Simulation summary

At the transition-state theory on r2SCAN+rVV10 (no better than guessing on published processes) level, the initial uptake of RuO4 after the inhibitor aniline (100 Pa; a layer with a one-molecule gap in each cell wherever it stays) on clean (0001) surface of ruthenium in comparison with amorphous SiO2 bearing 4.1 OH per square nanometer (precursor pressure of 10 Pa) (remark: this method missed its lab check on sticking probabilities; first steps on ideal surfaces, not a film's selectivity; one patch of a glass that a learned potential made; the limits are for a further step that takes 1 s or no time; the slab has a lower form; this approach missed its lab check on selectivity; uptake on Ru(0001) may be too high) shows a lower bound on log10 of the ratio of uptake rates, Ru(0001) to SiO2, at 150 °C of 11.3, a lower bound on log10 of the ratio of uptake rates, Ru(0001) to SiO2, at 250 °C of 10.0, a lower bound on log10 of the ratio of uptake rates, Ru(0001) to SiO2, at 350 °C of 9.1, a maximum log10 ratio of uptake rates, Ru(0001) over SiO2, at 150 °C (upper bound) of 23.4, a maximum log10 ratio of uptake rates, Ru(0001) over SiO2, at 250 °C (upper bound) of 22.0 and a maximum log10 ratio of uptake rates, Ru(0001) over SiO2, at 350 °C (upper bound) of 21.1.